DFT results

formula, space group, case, functional, remark, result
"initially bare InP(110), after adsorbing 6.1 HBr per nm²", -, 1.47 nm² cell, r²SCAN+rVV10, "a rebuilt layer, which a real surface needn't reach; from a provisional projection", bond-averaged ICOHP before surface treatment for the retained back bonds to indium of a raised surface phosphorus atom binding 2 added H -5.07 eV; mean ICOHP per surviving P–In back bond on the modified surface (lifted surface P bonded to 2 of the added H atoms) -4.03 eV
gas-phase reaction CrO2Cl2 + H2O → CrO2Cl(OH) + HCl, -, -, ωB97M(2)//PBE0-D3(BJ), not checked against measurements, enthalpy change of the reaction at 298 K 28.8 kJ/mol
SiCl2F2* → SiClF2* + Cl* on the Si-terminated NiSi2(111) surface, -, -, RPBE//rev-vdW-DF2, -, "apparent activation barrier, referenced to the gas-phase reactant 1.15 eV"
Pca2₁ ZrO2 with Lu on 12.5% and Ta on 12.5% of the cation sites, -, "stress-free, single Zr24Lu4Ta4O64 special quasirandom structure, collective polarization reversal through the Pbcm intermediate with oxygen crossing the cation planes", r²SCAN+rVV10, -, volume per cation site (TS) 33.10 Å3; calculated VBM–CBM gap (at the transition state) 3.96 eV
"ZnMe2 adsorbed on hydroxylated anatase TiO2(001), with 4.7 terminal OH per nm²", -, "coverage 0.78 per nm², intact", r²SCAN+rVV10, the real surface's reconstruction is left out, sum of the net atomic Bader charges over the adsorbate 0.02 e; ΔE_vac on adsorption 0.27 eV
"Li/Ga co-doped zinc-blende ZnO (8.33% Li and 8.33% Ga, as fractions of cation sites)", -, "fully relaxed Zn40Li4Ga4O48 supercell, one special quasi-random structure", HSE06 on r²SCAN+rVV10 geometries, not checked against measurements, "VBO vs. wurtzite phase, anion-site alignment -0.13 eV; lowest unoccupied level relative to that of the wurtzite phase, aligned at the anions -0.07 eV"
beta-Si3N4, P63/m, "Al on Si's site next to O on N's site, charge 0, on the N site with 3 Si at 1.73 Å", DFT (r2SCAN), such values missed their lab check, "initial-state N 1s core-level binding energy shift relative to the pristine crystal for an atom 2.2 Å from the defect center -0.71 eV; N 1s core-electron binding energy shift ΔCEBE referenced to defect-free bulk (initial-state model, mean of 2 atoms at a distance of 2.3 Å from the defect centre) -0.80 eV; Si 2p core-electron binding energy shift ΔCEBE referenced to defect-free bulk (initial-state model, mean of 2 atoms at a distance of 2.3 Å from the defect centre) 0.73 eV; initial-state N 1s core-level binding energy shift relative to the pristine crystal for an atom 2.8 Å from the defect center 0.34 eV; N 1s core-electron binding energy shift ΔCEBE referenced to defect-free bulk (initial-state model, mean of 2 atoms at a distance of 3.0 Å from the defect centre) 0.08 eV; Si 2p core-electron binding energy shift ΔCEBE referenced to defect-free bulk (initial-state model, mean of 2 atoms at a distance of 3.1 Å from the defect centre) -0.28 eV"
"methylated amorphous SiO2 as a model for SiOCH, with 2.8 Si–CH3 nm⁻² and 1.4 OH nm⁻²", -, "reaction O-[C4H12NSi]* + CoCp2 → O-Co(C5H5)* + [C4H12NSi]C5H5 (CoCp2 = bis(cyclopentadienyl)cobalt) at a full inhibitor layer of bis(dimethylamino)dimethylsilane (bound by SiMe2(NMe2)2 + H* → SiC4H12N* + C2H7N; 0.7 per nm²), surface cell area 1.45 nm², p = 10 Pa", transition-state theory on HSE06-D3(BJ)//r²SCAN+rVV10, "not checked against measurements; from a constrained structure, not a true saddle; its electronic state is in doubt; one patch of a glass that a learned potential made; the slab may have a lower form; with estimated vibrations", log10 of the rate constant from the adsorbed state in s⁻¹ at 250 °C -31.4
reaction Ru(CH2CHCHCH2)(PhEt)* → Ru(CH2CHCHCH)(PhEt)* + H* on Ru(10-15), -, PhEt: ethylbenzene, harmonic transition-state theory on r²SCAN+rVV10//rev-vdW-DF2, the same calculation in rev-vdW-DF2 missed its lab check on barriers, "200 °C forward rate constant, log10(k/s⁻¹) 5.9; 300 °C forward rate constant, log10(k/s⁻¹) 7.1; 400 °C forward rate constant, log10(k/s⁻¹) 7.9; log10 of the reverse reaction rate per site in s⁻¹ at unit coverages and 300 °C -9.1; log10 of the reactive uptake coefficient per gas-surface collision at T = 300 °C 0.0"
"antipolar orthorhombic (Pbca) ZrO2 with Y on 6.25% of the cation sites and compensating vacancies on 1.56% of the O sites, with the dopants filling adjacent cation planes in turn, normal to the polar phase's b axis", -, "stress-free, Zr30Y2O63 cell", HSE06 on r²SCAN+rVV10 geometries, not checked against measurements, "highest occupied electronic level measured from that of the polar Pca2_1 structure, with energies lined up at the anions -0.13 eV; conduction band minimum relative to that of the polar Pca21 phase (aligned at the anions) 0.03 eV"
orthorhombic Al2Ti, Cmmm, "Ti_Al–V_Al defect complex, cell chosen so that a < b", DFT (r2SCAN), not checked against measurements; uses lower magnetic states in which it wasn't relaxed, "complex binding energy (Al vacancy and Ti on Al's site, positive = bound) 0.15 eV"
gaseous BiI3, -, name: bismuth triiodide, B2GP-PLYP-D3(BJ)//ωB97X-D3(BJ), not checked against measurements, ionization energy without geometry relaxation 8.94 eV; adiabatic ionisation energy to the rearranged cation 8.73 eV; adiabatic electron affinity EA_ad 2.50 eV
Cu(111) (clean surface), -, "dichlorobis(cyclopentadienyl)hafnium adsorbed on a full inhibitor layer of aniline (bound by aniline → C6H6N* + ½ H2; 5.4 per nm²), surface cell area 1.48 nm², p = 10 Pa", transition-state theory on r²SCAN+rVV10, not checked against measurements; with estimated vibrations, "base-10 logarithm of the equilibrium fractional coverage of the intact adsorbate at 250 °C, without reactions -10.1"
Sb_S in free-standing monolayer 1T-HfS2, -, -, dielectric-dependent range-separated hybrid r²SCAN, such values missed their lab check, (2+/+) charge transition level above the VBM 1.05 eV; (2+/+) charge transition level below the CBM 2.00 eV; CTL (+2/+1) w.r.t. vacuum -6.44 eV; (+/0) charge transition level above the VBM 1.57 eV; (+/0) charge transition level below the CBM 1.48 eV; CTL (+1/0) w.r.t. vacuum -5.92 eV
InGaZnO4 quenched into the amorphous state at 3 K ps⁻¹, -, "Zn atom (bonded to 4 O and 1 H; to 4 O without the defect; 1.85 Å from the defect) at an O vacancy holding two H (charge 0; as two H on metals; the missing O was bonded to 3 Ga; nearest metals Ga at 1.6 Å, Ga at 2.1 Å, Ga at 2.8 Å, Ga at 2.9 Å and Zn at 3.3 Å)", DFT (r2SCAN), "such values missed their lab check; a learned potential made the glass; includes a lasting rearrangement of the glass; the sign means little, as η is near 1", nuclear quadrupole coupling constant C_Q of ⁶⁷Zn -13.9 MHz; η (EFG) 0.95
reaction Ti(CH3CH(CH3)O)2* → Ti(CH3CH(CH3)O)* + CH3CH(CH3)O* on Si-terminated C54-TiSi2(111), -, -, rev-vdW-DF2, this method missed its lab check, activation barrier relative to the adsorbed reactant 0.31 eV
product complex of the gas-phase reaction HfCp2Cl2 + HOSiH2OSiH2OH → Hf(OSiH2OSiH2OH)CpCl2 + CpH, -, singlet; second reactant: a molecular model of a pair of neighbouring silanols; surface modeled: silica, ωB97X-D3(BJ), -, distance between the H and C atoms that become bonded in the reaction 1.10 angstrom; Mayer bond order of the H–C bond formed in the reaction 0.91
cubic Rh, Fm-3m, "free-standing (100) slab, 0.76 nm thick,, 4-atomic-layer slab, ordered N adsorption on the top side at a coverage of 6.9 × 10¹⁴ atoms/cm², conduction along [011] at 300 K", PBEsol on rescaled r²SCAN geometries, not checked against measurements, ballistic conductance divided by width (Gb/W) 12.7 G₀/nm; ballistic conductance per unit area 1.30 ×10¹⁵ S/m²; (G_bal/A)/(G_bal/A)_bulk 0.559; σ/σ_bulk (same constant τ) 0.347
gas-phase reaction Co(EtCp)2 → Co + [CH3][CH2][C]1[CH][CH][CH]([CH]2[CH][CH][CH][C]2[CH2][CH3])[CH]1, -, -, PBE0-D3(BJ), "the same calculation in ωB97M-V missed its lab check on main-group barriers; the saddle lies below the separated products; a ground state's spin is unsure; a bond opens before this saddle, over an unknown barrier; the products need a change of spin", "activation enthalpy of an individual reaction step at 298 K 272.1 kJ/mol; S(TS) − S(reactants) at 298 K and 1 bar, single step -3 J/(mol K)"
"atomic F adsorbed on Mo(110), with half a layer of O in threefold hollows (2×1)", -, coverage of 0.89 × 10¹⁴ cm⁻², vdW-DF2, -, shortest F(adsorbate)-Mo(surface) bond length 2.16 angstrom
"Ti(NMe2)4 adsorbed on Si0.5Ge0.5(100)-(2×1), with one Cl on each dimer atom", -, "coverage 0.82 × 10¹⁴ cm⁻², molecular state", r²SCAN+rVV10, "not checked against measurements; the gap nearly closes, so it's sensitive to the cell and method; one random arrangement of the alloy; at best metastable, as a reacted form is lower in r2SCAN+rVV10", adsorption energy (negative if bound) -0.61 eV
*Mo(HCl)NCl → *MoNCl + *HCl on β-Mo2N(001) (Mo/N-terminated), -, -, r²SCAN+rVV10//rev-vdW-DF2, this method puts whole depositions too far uphill, reaction energy with each species adsorbed separately -0.15 eV
amorphous Al2O3 with 7.2 OH/nm², -, "Mo(CO)6 adsorbed on a full inhibitor layer of bis(dimethylamino)dimethylsilane (bound by SiMe2(NMe2)2 + H* → SiC4H12N* + C2H7N; 1.8 per nm²), surface cell area 1.11 nm², p = 10 Pa", transition-state theory on rev-vdW-DF2//r²SCAN+rVV10, not checked against measurements; one patch of a glass that a learned potential made; the slab has a lower form; with estimated vibrations, "base-10 logarithm of the equilibrium fractional coverage of the intact adsorbate at 250 °C, without reactions -9.2"
Cu in place of one Nb atom 1.2 Å below the Si-terminated NbSi2(10-12) surface, -, -, RPBE on rescaled rev-vdW-DF2 geometries, the same calculation in rev-vdW-DF2 missed its lab check on pure metals, "ΔE_sub (Cu from Cu(s), Nb to Nb(s)) 1.71 eV; segregation energy E_seg with respect to the same type of site at a depth of 4.1 Å (negative if this site is favoured) -1.52 eV"
S at a subsurface interstitial site of Al-terminated RuAl(100), -, "1.4 sulfur atoms per nm², in the most stable of the sites lying 2.15 to 4.3 Å under the surface", rev-vdW-DF2, -, "vibrational wavenumber of S in the frozen host (lowest of its three modes) 418 cm^-1; S vibrational frequency (second highest of three modes, frozen lattice) 418 cm^-1; S vib. freq. (fixed host, max. of 3 modes) 454 cm^-1"
Y-doped wurtzite Al0.67Sc0.33N with Y on 8.33% of cation sites, -, "(0001)-oriented film at -3% biaxial strain, single Al28Sc16Y4N48 special quasirandom structure", DFT (LDA), the same calculation in r2SCAN+rVV10 missed its lab check, ε∞ (E ⊥ c) 5.66; ε∞ parallel to c 5.82
gas-phase dissociative ionization e⁻ + MoO2Cl2(SMe2) → MoO2Cl(SMe2)⁺ + Cl + 2 e⁻, -, -, ωB97M-V//ωB97X-D3(BJ), not checked against measurements, thermochemical threshold at 0 K 10.61 eV
"initially bare bixbyite In2O3(111), after replacing 1.7 O per nm² by S", -, 1.78 nm² cell, RPBE//r²SCAN+rVV10, -, "modification-induced vacuum level shift, measured against the potential deep inside the slab 0.30 eV"
amorphous GeO2, -, "reaction Ge-O + HF → Ge-F + H-O of one molecule with one Ge-O bond, at one 1.76 Å bond picked as typical, with the attacked Ge bonded to O at 1.75, O at 1.76, O at 1.77 and O at 1.77 Å, and the leaving O to 2 Ge at an angle of 126° to the bond", rev-vdW-DF2 on r²SCAN+rVV10 geometries, not checked against measurements; a learned potential made the glass, relative energy ΔE of the reactant complex (free gas + empty glass = 0) -0.51 eV
interstitial H near the interface of amorphous HfO2 on amorphous InGaZnO4, -, "1.7 Å into the amorphous HfO2 from interface 1, bonded to 1 O at charge +1, bonded to 1 O at charge -1", HISS, one site in one model; shallow levels aren't counted, thermodynamically stable charge state for all Fermi levels in the gap of amorphous InGaZnO4 1 e
gas-phase dissociation MeCHO → CH3CO + H, -, parent molecule: acetaldehyde, ωB97M-V//ωB97X-D3(BJ), not checked against measurements, ΔE_diss(0 K) 3.76 eV
wurtzite ZnO, P63mc, "Ta on Zn's site, charge +3, atom: Zn with 3 O at 1.90 Å, 5.4 Å from the defect", HSE06 ΔSCF on r²SCAN geometries, "such values missed their lab check, which had only other elements", Zn 2p BE shift vs. pristine crystal 1.73 eV